Hf impurity in Os (P6$_3$/mmc, No. 194) was studied in optB86b-vdW on r2SCAN geometries (remark: the same calculation in r2SCAN missed its lab check on differences between solutes), where its equilibrium vacancy-mechanism diffusion activation energy Q, measured from its lowest-energy site equals 5.98 eV. Within HSE06-D3(BJ)//r2SCAN+rVV10, the etch step *Al + *OH + HI(g) → *Al-I + H2O(g) (HI turning OH into H2O) on hydroxylated α-Al2O3(1-102), with 4.1 terminal OH and 4.1 bridging OH per nm² (1.22 nm² cell) (remark: not checked against measurements; a better way to the gas may need less; no saddle was found) is found to have an overall activation energy (maximum energy rise from any state to any later state, desorption included) of 1.44 eV. Within HSE06 on r2SCAN+rVV10 geometries, wurtzite AlN with Ti on 8.33% of the cation sites and C on 8.33% of the anion sites (stress-free, one quasi-random Al44Ti4C4N44 cell, uniform polarization reversal through the layered hexagonal structure) (remark: not checked against measurements) is found to have a polarization reversal barrier of 171.8 meV per formula unit. Within r2SCAN-D4//ωB97X-D3(BJ), the gas-phase dissociative ionization e⁻ + MnEt(CO)5 → MnEt(CO)4 + CO⁺ + 2 e⁻ (remark: not checked against measurements) is found to have a thermodynamic threshold (T = 0 K) of 14.96 eV. A cobalt-for-titanium substitution ($\mathrm{Co_{Ti}}$) in anatase (TiO$_2$) (charge -2, spin 3/2, about C2 symmetry, nucleus: O with 2 Ti at 1.83 to 1.92 Å and 1 Co at 2.02 Å, 2.02 Å from the atom with the most spin, mean of 2 alike) was studied in r2SCAN on HSE06 geometries, where its nuclear quadrupole coupling constant of ¹⁷O equals -1.03 MHz and its N↑ − N↓ in the atom's Voronoi cell equals 0.041 electrons. Within r2SCAN+rVV10, a free-standing Hf$_{0.5}$Zr$_{0.5}$O$_2$ slab (parent phase: antipolar orthorhombic Pbca, orientation: (010), cation layers: 6) (2 NH-for-O substitution(s) per 51 Å² surface cell on each side, layer-by-layer Hf/Zr ordering, indices of the 10.0 × 5.2 × 5.1 Å bulk cell) (remark: not checked against measurements) is found to have a tensile surface stress along the 5.06 Å in-plane lattice vector (compression negative) of -3.05 N/m, a surface stress τ transverse to the 5.06 Å unit-cell edge (τ > 0 tensile) of -4.88 N/m and a shear surface stress along the 5.06 Å cell edge (absolute value) of 0.19 N/m. Within HSE06 ΔSCF, an O atom (bonded to 2 Si at 1.62 to 1.70 Å and 1 Hf at 2.42 Å; 2.5 Å from the defect's centre; 0.9 Å into the amorphous SiO2 from the SiO2/HfO2 interface nearest the channel's upper face) at an O vacancy (charge 0; 1.6 Å into the amorphous SiO2 from the SiO2/HfO2 interface nearest the channel's upper face) in a stack of HfO$_2$/SiO$_2$ on a (001)-oriented silicon substrate (remark: atoms' shifts narrowly missed their lab check; one small model of the interface) is found to have an O 1s core-level shift relative to the same atom in the defect-free structure of 2.01 eV. Within HISS, a single Ge vacancy in the near-interface region of GeO$_2$ on (001)-oriented Ge (0.9 Å into the Ge from interface 1, at a site bonded to 2 Ge + 2 O) (remark: one site in one model; one charge is only metastable; the defect moves or rebonds away from this site; includes a wider rearrangement of the stack; not converged with the cell's size; the same calculation in HSE06 missed its lab check) is found to have an E$_t$ − E$_v$ (0/-2), Ge of 1.03 eV, an E$_t$ − E$_v$ (-2/-4), Ge of 1.19 eV and an E$_t$ − E$_v$ (-3/-4), Ge of 1.18 eV. Within RPBE on r2SCAN geometries, an added Ga atom in a-Ni$_{50}$Zr$_{50}$ (starting positions at the largest voids, after relaxation, mean over sites) (remark: the same calculation in r2SCAN missed its lab check; a learned potential made the glass; single hops understate the barrier to diffusion) is found to have a lowest hopping barrier (single jump) of 0.72 eV. the reaction Rh(EtCp)(cod)* + O* → Rh(cyclo[C(CHCH3)CHCHCHCH])(cod)* + OH* on Rh(211) (cod: 1,5-cyclooctadiene) was studied in harmonic transition-state theory on optB88-vdW//rev-vdW-DF2 (remark: the same calculation in rev-vdW-DF2 missed its lab check on barriers; a bond is so stretched that an adsorbate may be little more than its pieces; an adsorbate's ring lies on the surface, and has nearly left its metal; the barrier may be far too high, as the path may not begin at the reactant's lowest pose), where its 300 °C reverse rate constant per site at unit coverages, log10(k/s⁻¹) equals -10.2. Within hybrid DFT (HSE06), As_Se point defect in suspended monolayer 1T-SnSe$_2$ (remark: such sites, shapes and spins missed their lab check) is found to have a total spin moment, charge state +2 of 1 μ_B, a nearest-neighbour As–Se distance in charge state +2 of 2.37 Å, a Q$_B$(As) at q = +2 of 0.11 e, a total spin moment, charge state +1 of 0.0 μ_B, a nearest-neighbour As–Se distance in charge state +1 of 2.38 Å and a Q$_B$(As) at q = +1 of 0.02 e. The vacancy–boron complex ($\mathrm{V_{W}}$–$\mathrm{B_{i}}$) in WSi$_2$ (I4/mmm, No. 139) (in a hole beside the vacant site) was studied in r2SCAN + defect scattering theory (remark: not checked against measurements; only the initial slope, as a whole at.% may add far less), where its direction-averaged residual resistivity per atomic percent in the dilute limit equals 363 μΩ cm per at.%, its residual resistivity increase per at.% of defects along [100], dilute limit equals 393 μΩ cm per at.% and its specific residual resistivity along the c axis (dilute limit) equals 303 μΩ cm per at.%.